DFT results

Compound; Case; Theory; Remark; Result
amorphous Ga2O3 (a-Ga2O3); O atom (bonded to 3 Ga at 1.85 to 1.95 Å) (the 2nd highest in coupling of 3 such), quenched structure 6, no defects; r2SCAN with semicore states; "such values missed their lab check; a learned potential made the glass"; electric quadrupole coupling constant C_Q of the O-17 nucleus 5.60 MHz
a-In–Ga–Zn–O with cation ratio In:Ga:Zn = 3:2:1; O atom (bonded to 1 In and 2 Ga at 1.83 to 2.11 Å), quenched structure 5, no defects; r2SCAN with semicore states; "such values missed their lab check; a learned potential made the glass"; electric quadrupole coupling constant C_Q of the O-17 nucleus 4.85 MHz
a-In–Ga–Zn–O with cation ratio In:Ga:Zn = 2:1:1; "O atom (bonded to 3 In; 2.69 Å from the defect) at an O vacancy holding two H (charge 0; as two H on metals; the missing O was bonded to 3 In; nearest metals In at 1.9 Å, In at 2.1 Å, In at 2.3 Å, In at 3.1 Å and Ga at 3.4 Å)"; HSE06 on r2SCAN geometries; "such values missed their lab check; a learned potential made the glass"; electric quadrupole coupling constant C_Q of the O-17 nucleus 4.08 MHz
a-In–Ga–Zn–O with cation ratio In:Ga:Zn = 10:1:1; O atom (bonded to 4 In at 2.12 to 2.30 Å) (the higher in coupling of 2 such), quenched structure 7, no defects; LAK on r2SCAN geometries; "such values missed their lab check; a learned potential made the glass"; electric quadrupole coupling constant C_Q of the O-17 nucleus 1.32 MHz
a-InZnO (In:Zn = 5:1); "O atom (bonded to 2 In and 2 Zn; 3.44 Å from the defect) at an O vacancy holding one H (charge +1; as H on metal; the missing O was bonded to 2 In and 1 Zn; nearest metals Zn at 1.9 Å, In at 2.2 Å, In at 2.5 Å, Zn at 3.2 Å and In at 3.2 Å)"; r2SCAN; "such values missed their lab check; a learned potential made the glass"; "electric quadrupole coupling constant C_Q of the O-17 nucleus 3.29 MHz; quadrupole asymmetry parameter η 0.27"
a-InZnO (In:Zn = 1:3); "O atom (bonded to 4 Zn; 2.48 Å from the defect) at two interstitial H from a split H2 (charge 0; as one H on metal and a hydroxyl; the metals nearest to either H are Zn at 1.6 Å, Zn at 2.3 Å, Zn at 2.4 Å, Zn at 2.4 Å and Zn at 2.6 Å)"; LAK on r2SCAN geometries; "such values missed their lab check; a learned potential made the glass"; electric quadrupole coupling constant C_Q of the O-17 nucleus -1.05 MHz
amorphous In-Zn oxide (In:Zn = 1:2); "O atom (bonded to 2 In and 2 Zn; 3.16 Å from the defect) at interstitial H (charge -1; as a hydroxyl; nearest metals Zn at 2.5 Å, Zn at 2.6 Å, Zn at 2.7 Å, Zn at 2.8 Å and Zn at 2.9 Å)"; LAK on r2SCAN geometries; "such values missed their lab check; a learned potential made the glass; it may ionize in a larger cell; metals trap two of the electrons, and in HSE06 such forms are almost never as stable as charge +1; includes a lasting rearrangement of the glass; the sign means little, as η is near 1"; electric quadrupole coupling constant C_Q of the O-17 nucleus -3.03 MHz
a-In–Ga–Zn–O with cation ratio In:Ga:Zn = 2:3:1; "O atom (bonded to 3 In; 2.80 Å from the defect) at interstitial H (charge -1; as a hydroxyl; nearest metals Zn at 2.3 Å, Zn at 2.4 Å, In at 2.6 Å, Ga at 2.6 Å and Ga at 2.7 Å)"; LAK on r2SCAN geometries; "such values missed their lab check; a learned potential made the glass; metals trap two of the electrons, and in HSE06 such forms are almost never as stable as charge +1; includes a lasting rearrangement of the glass"; electric quadrupole coupling constant C_Q of the O-17 nucleus 4.52 MHz